First-principles data

Calculations on tau-MnAl (P4/mmm) (uniaxial strain ∥ [100]: +1%) with BEEF-vdW (remark: without LO-TO splitting) yield a highest phonon wavenumber at q = 0 (without LO–TO splitting) of 330 cm⁻¹.
Calculations on trigonal ordered AlP0.5As0.25Sb0.25 (P3m1) with DFT-r2SCAN (remark: without LO-TO splitting) yield a highest phonon wavenumber at q = 0 (without LO–TO splitting) of 434 cm⁻¹.
Calculations on trigonal Sc2S (P-3m1) (uniaxial strain ∥ [1-100]: +2.4%) with PET-MAD-S 1.6 (machine-learned potential) (remark: without LO-TO splitting) yield a highest phonon wavenumber at q = 0 (without LO–TO splitting) of 323 cm⁻¹.
With SevenNet-l3i5 (machine-learned potential), we obtain for trigonal MoCo2Au2 (P-3m1) (remark: without LO-TO splitting) a highest phonon wavenumber at q = 0 (without LO–TO splitting) of 226 cm⁻¹.
Calculations on hexagonal CaCdAsH (P6_3mc) with GAM (remark: without LO-TO splitting) yield a highest phonon wavenumber at q = 0 (without LO–TO splitting) of 1201 cm⁻¹.
With DFT (LDA), we obtain for SnPbSi (P3m1) (on the lattice of SnGeSi) (remark: without LO-TO splitting) a highest phonon wavenumber at q = 0 (without LO–TO splitting) of 525 cm⁻¹.
Calculations on cubic ZrCu2Ga (Fm-3m) (uniaxial strain ∥ [111]: -2.25%) with SevenNet-0 (machine-learned potential) (remark: without LO-TO splitting) yield a highest phonon wavenumber at q = 0 (without LO–TO splitting) of 189 cm⁻¹.
Calculations on rhombohedral IrAuCu2 (R3m) (fixed NiAuCu2 cell) with PET-OMat-S (machine-learned potential) (remark: without LO-TO splitting) yield a highest phonon wavenumber at q = 0 (without LO–TO splitting) of 291 cm⁻¹.
With r2SCAN+rVV10, we obtain for monoclinic WMo2STe3Se2 (Cm) ((001) plane strained biaxially by +3%) (remark: without LO-TO splitting) a highest phonon wavenumber at q = 0 (without LO–TO splitting) of 361 cm⁻¹.
Calculations on SrSnN2 (I-42d) (on the lattice of CaSnN2) with DFT-PBEsol (remark: without LO-TO splitting) yield a highest phonon wavenumber at q = 0 (without LO–TO splitting) of 731 cm⁻¹.
With DFT-r2SCAN, we obtain for Mg2CdSc6Ga3 (Cmmm) (remark: without LO-TO splitting) a highest phonon wavenumber at q = 0 (without LO–TO splitting) of 284 cm⁻¹.
Calculations on thortveitite-type In2Ge2O7 (C2/m) (sheared by +2.4% between the [100] and [010] axes) with DFT-r2SCAN (remark: without LO-TO splitting) yield a highest phonon wavenumber at q = 0 (without LO–TO splitting) of 1020 cm⁻¹.